Computed values

Task: estimate the r2SCAN result for Ca$_{4}$AlSi$_{3}$ in Pmm2.
Answer: colour CIELAB (L*) 70, colour CIELAB (a*) -4, colour CIELAB (b*) -1 and colour CIELAB (C*) 4